When the aqueous reaction CH3C(O)OOH + H16GeSi9 (SMILES [SiH2]1[SiH]2[SiH2][SiH]3[SiH2][SiH]1[SiH2][GeH]([SiH2]2)[SiH2]3) → CH3COOH + H16GeOSi9 (SMILES [O]1[SiH2][SiH]2[SiH2][SiH]3[SiH2][SiH]([SiH2]2)[SiH2][GeH]1[SiH2]3) (undissociated molecules at 1 mol/L in pure water, no explicit solvent) is calculated with LC-ωPBE-D3(BJ)/SMD//B3LYP-D4 (remark: checked against only a few measurements), the G(products) − G(reactants) at 25 °C is -390.3 kJ mol⁻¹. When adsorbed SiH₂Cl₂ on the hydroxylated (1̄11) surface of monoclinic ZrO₂, with 4.5 bridging OH groups per nm² (coverage 0.75 per nm², reacted: split into SiH2 (on O) and 2 × Cl (on Zr), 2 Si-Cl bonds opened) is calculated with RPBE-D3//r2SCAN+rVV10 (remark: not checked against measurements; other products may be lower), the adsorption energy with surface reaction, referenced to the gas-phase molecule (exothermic negative) is -1.34 eV.